DFT results

When Se-site As in tetragonal ordered Mg₀.₅Zn₀.₅Se in P4̄m2, No. 115 (ordered alloy) is calculated with HSE06 (remark: a charge may not be stable; the host's gap may be too narrow; not checked against measurements), the charge-state transition level (4+/3+) referenced to the VBM is 0.08 eV, the charge-state transition level (4+/3+) under the CBM is 2.86 eV, the charge-state transition level (3+/1+) referenced to the VBM is 0.26 eV and the charge-state transition level (3+/1+) under the CBM is 2.69 eV.

When Hf-site Nb complexed with Hf-site Al in monoclinic hafnium(IV) oxide (charge +1, spin 1/2, about C1 symmetry, nucleus: O with 3 Hf at 2.03 to 2.16 Å, 2.76 Å from the atom with the most spin) is calculated with r2SCAN on HSE06 geometries (remark: a lower, rearranged state exists), the ¹⁷O quadrupole coupling constant is 1.19 MHz and the integrated spin magnetization in the atom's Voronoi volume is 0.055 electrons.

When the reaction Ti(CH3CH(CH3)O)* → Ti(CH3C(CH3)O)* + H* on Si/Ti-terminated C54-TiSi2(131) (axes a < b < c) is calculated with harmonic transition-state theory on RPBE//rev-vdW-DF2, the decadic logarithm of the forward rate coefficient in s⁻¹ at 200 °C is 1.4, the decadic logarithm of the forward rate coefficient in s⁻¹ at 300 °C is 3.4, the decadic logarithm of the forward rate coefficient in s⁻¹ at 400 °C is 4.8 and the log10 of the site-normalized backward rate constant in s⁻¹ at unit coverages, 300 °C is 5.4.

When H in an interstitial position complexed with P-site S in ZB indium monophosphide (charge 0, C3v symmetry, local vibrational mode: the highest of 4 found about its light atoms, mainly a stretch of In-H) is calculated with RPBE at r2SCAN's lattice (remark: the structure may be metastable in r2SCAN; rough, as the stretch pulls hard on its neighbours), the harmonic vibrational frequency (64-site supercell, single k-point) is 1256 cm^-1.